Calculated properties

HSE06-D3(BJ)//r2SCAN+rVV10 run on methylated a-SiO2 representing SiOCH, with surface densities of 2.8 nm⁻² for Si-CH3 and 1.4 nm⁻² for OH, reaction OctSH → C8H17S* + H* (by S-H scission, opening one of the surface's Si-O bonds; OctSH = 1-octanethiol), lateral cell area: 2.90 nm² (remark: r2SCAN+rVV10 missed its lab check on barriers; one patch of a glass that a learned potential made; the slab may have a lower form) finished: activation barrier relative to the adsorbed state = 1.42 eV, transition-state level, with the zero of energy at the separated reactants = 0.41 eV
r2SCAN-D4/SMD//B3LYP-D4 run on aqueous-phase reaction of HF2⁻ with SiH2F-SiH3 (Si cluster model) that breaks the Si-Si bond, 3 additional explicit water molecules, 1 M etchant, associative mechanism (remark: this method missed its lab check) finished: free energy of the pre-reaction complex with respect to the isolated reactants at 25 °C = 24.1 kJ/mol, Gibbs free energy of the first intermediate (adduct) relative to the separated reactants at 25 °C = 8.3 kJ/mol, Gibbs free energy of TS2 (Si–Si bond cleavage) relative to the separated reactants at 25 °C = 65.3 kJ/mol, G_rel of intermediate 2 after bond scission and attachment of a new group to the center (25 °C, reference: separated reactants) = 55.7 kJ/mol, INT3 free energy at 25 °C referenced to infinitely separated reactants (after bond scission, with a new group on the reaction center) = 39.0 kJ/mol, G(product complex) − G(separated reactants) at 25 °C = -111.9 kJ/mol
RPBE + transition-state theory with r2SCAN vibrations run on the Al adatom on Al-terminated D022 Al3Ti(001), ideal cut, lowest-energy termination (remark: the same calculation in r2SCAN missed its lab check on pure metals' adatoms) finished: log10 of the defect diffusivity in cm²/s at 300 °C = -7.7, log10 of the surface diffusion coefficient for mass transport times layer thickness, δD_s in cm³/s, at 100 °C for the stoichiometric crystal = -23.8, log10 of the surface diffusion coefficient for mass transport times layer thickness, δD_s in cm³/s, at 300 °C for the stoichiometric crystal = -19.0, log10 of the surface diffusion coefficient for mass transport times layer thickness, δD_s in cm³/s, at 400 °C for the stoichiometric crystal = -17.6
r2SCAN+rVV10 run on Cl2 adsorption on isolated single-layer h-BN without a substrate, molecularly adsorbed at 0.74 per nm² finished: shortest nonbonded Cl···N distance between adsorbate Cl and surface N = 2.77 Å, largest Cl-Cl bond length change, adsorbed minus free molecule = 0.029 Å